First-principles data

- Ru$_7$Hf$_4$As$_6$ (space group Im-3m): GGA-PBEsol shear modulus 94 GPa, Young's modulus 247 GPa
- Ir$_3$LaB$_2$ (space group P6/mmm): r²SCAN shear modulus 114 GPa, Young's modulus 296 GPa
- NiCo$_3$Si$_8$ (space group Pm-3m): r²SCAN shear modulus 86 GPa, Young's modulus 225 GPa
- Co$_2$Zr$_2$GeTe (space group R3m): r²SCAN shear modulus 85 GPa, Young's modulus 213 GPa
- TaAlMg$_2$N$_4$ (space group Pmn2$_1$): r²SCAN shear modulus 72 GPa, Young's modulus 187 GPa
- Bi$_4$As$_2$Se$_3$ (space group P-3m1): r2SCAN+rVV10 shear modulus 28 GPa, Young's modulus 69 GPa
- MoW$_3$ (space group Pm-3n): r2SCAN+rVV10 shear modulus 140 GPa, Young's modulus 364 GPa
- PrCaSiBr (space group R3m): r2SCAN+rVV10 shear modulus 22 GPa, Young's modulus 56 GPa
- K3Ni2O4 (space group Cmcm): r2SCAN+U shear modulus 21 GPa, Young's modulus 54 GPa
- V$_3$HfO$_6$ (space group P1): r2SCAN+U shear modulus 90 GPa, Young's modulus 235 GPa
- Ti$_2$KCs$_5$O$_7$ (space group P-1): r²SCAN shear modulus 15 GPa, Young's modulus 38 GPa
- RuVLiSi (space group F-43m): r²SCAN shear modulus 102 GPa, Young's modulus 260 GPa
- KCu2Se2 (space group I4/mmm): r²SCAN shear modulus 16 GPa, Young's modulus 42 GPa
- cadmium(II) telluride (space group P6$_4$22): r2SCAN+rVV10 shear modulus 18 GPa, Young's modulus 49 GPa [measured: CdTe (F-43m): shear modulus 13.9 GPa (polycrystal), Young's modulus 35.9 GPa (ceramic, 298 K, hot pressed)]
- NbSiO4 (space group I41/amd): r²SCAN shear modulus 87 GPa, Young's modulus 230 GPa
- orthorhombic molybdic oxide: r2SCAN+rVV10 shear modulus 49 GPa, Young's modulus 116 GPa